NbN (Fm-3m), under a constant hydrostatic pressure of 8 GPa, in tension along [111], other stresses relaxed, stress and strain counted from the hydrostatic state; DFT-r2SCAN (remark: in r2SCAN the structure is unstable, or nearly so, even before it's strained); [1-10] lateral strain at a longitudinal tensile strain of 1%: -0.4 %; [1-10] lateral strain at a longitudinal tensile strain of 2.5%: -1.0 %; [1-10] lateral strain at a longitudinal tensile strain of 5%: -1.9 %; [1-10] lateral strain at a longitudinal tensile strain of 7.5%: -2.8 %; [1-10] lateral strain at a longitudinal tensile strain of 10%: -3.7 %; [1-10] lateral strain at a longitudinal tensile strain of 10.6%: -4.0 %
W (Im-3m), ordered substitutional alloy with Re occupying 1/16 of the W sites, neutral W15Re supercell, space group Pm-3m, uniaxial tension along [100], transverse stresses relaxed; DFT-r2SCAN; lateral strain normal to both the tensile axis and [010] at 13.6% elongation: -4.0 %; lateral strain normal to both the tensile axis and [010] at 15% elongation: -4.5 %; lateral strain normal to both the tensile axis and [010] at 17.5% elongation: -5.5 %
ZrN (Fm-3m), in compression along [110], other stresses relaxed; DFT-r2SCAN (remark: past the first instability in r2SCAN); transverse strain ε⊥ orthogonal to [001] and the load under an applied compressive strain of 22%: 13.9 %; transverse strain ε⊥ orthogonal to [001] and the load under an applied compressive strain of 24%: 15.2 %; transverse strain ε⊥ orthogonal to [001] and the load under an applied compressive strain of 26%: 16.8 %; transverse strain ε⊥ orthogonal to [001] and the load under an applied compressive strain of 28%: 18.6 %; transverse strain ε⊥ orthogonal to [001] and the load under an applied compressive strain of 28.5%: 19.5 %; transverse strain ε⊥ orthogonal to [001] and the load under an applied compressive strain of 29%: 19.9 %
GaS (P63/mmc), β-GaS-type structure, in tension along [0001], other stresses relaxed; r2SCAN+rVV10; [2-1-10] lateral strain at a longitudinal tensile strain of 1%: -0.1 %; [2-1-10] lateral strain at a longitudinal tensile strain of 1.75%: -0.1 %; [2-1-10] lateral strain at a longitudinal tensile strain of 2.5%: -0.1 %; [2-1-10] lateral strain at a longitudinal tensile strain of 3.8%: -0.2 %
Mo3Si (Pm-3n), Cr3Si-type, uniaxial tension along [100], other stress components relaxed; DFT-r2SCAN; [010] lateral strain at a longitudinal tensile strain of 15%: -2.8 %; [010] lateral strain at a longitudinal tensile strain of 17.5%: -3.2 %
Rh2Si (Pnma), Co2Si structure with b < a < c, under uniaxial tensile stress in the [010] direction; DFT-r2SCAN; lateral strain normal to both the tensile axis and [100] at 1% elongation: -0.2 %; lateral strain normal to both the tensile axis and [100] at 2.5% elongation: -0.6 %; lateral strain normal to both the tensile axis and [100] at 5% elongation: -1.3 %; lateral strain normal to both the tensile axis and [100] at 7.5% elongation: -2.0 %; lateral strain normal to both the tensile axis and [100] at 10% elongation: -2.8 %
HfC (Fm-3m), tensile loading in the [100] direction, uniaxial stress state; DFT-r2SCAN (remark: past the first instability in r2SCAN); [010] lateral strain at a longitudinal tensile strain of 10%: -1.4 %; [010] lateral strain at a longitudinal tensile strain of 12.5%: -1.7 %; [010] lateral strain at a longitudinal tensile strain of 15%: -2.0 %; [010] lateral strain at a longitudinal tensile strain of 17.5%: -2.2 %; [010] lateral strain at a longitudinal tensile strain of 20%: -2.4 %; [010] lateral strain at a longitudinal tensile strain of 22.5%: -2.5 %
TiAl (P4/mmm), L1_0 phase compressed along [110] with lateral and shear stresses relaxed; DFT-r2SCAN (remark: past the first instability in r2SCAN); transverse strain along [001] at 26% compressive strain: 10.4 %; transverse strain along [001] at 28% compressive strain: 11.2 %; transverse strain along [001] at 30% compressive strain: 11.8 %